Simulation summary

formula & case & functional & result \\
\hline
encounter complex of Ru(CH$_2$CHCH$_2$)$_2$ and H$_2$O en route to the oxidative-addition product RuH(CH$_2$CHCH$_2$)$_2$(OH) in the gas phase & singlet & ωB97X-D3(BJ) & length of the O–H bond that is cleaved in the reaction 0.97 angstrom; Mayer bond order of the reaction's scissile O–H bond 0.97; Ru-O bond distance (bond that forms during the reaction) 2.24 angstrom; ruthenium-oxygen bond order from Mayer analysis for the bond that the reaction forms 0.26; Ru-H bond distance (bond that forms during the reaction) 2.66 angstrom; ruthenium-hydrogen bond order from Mayer analysis for the bond that the reaction forms 0.00 \\
TS of the oxidative addition CuI(g) + CH$_3$OH(g) → CuH(CH$_3$O)I(g) & triplet path & ωB97X-D3(BJ) & breaking oxygen–hydrogen bond distance 1.35 angstrom; MBO(O–H) for the breaking bond 0.34; length of the developing copper–oxygen bond 1.91 angstrom; forming-bond Cu-O Mayer BO 0.57; length of the developing copper–hydrogen bond 1.75 angstrom; forming-bond Cu-H Mayer BO 0.57 \\
transition state of the gas-phase oxidative addition IrCp + H2O → IrHCp(OH) & singlet path & ωB97X-D3(BJ) & breaking oxygen–hydrogen bond distance 1.19 angstrom; MBO(O–H) for the breaking bond 0.48; length of the developing iridium–oxygen bond 2.08 angstrom; forming-bond Ir-O Mayer BO 0.48; length of the developing iridium–hydrogen bond 1.74 angstrom; forming-bond Ir-H Mayer BO 0.54 \\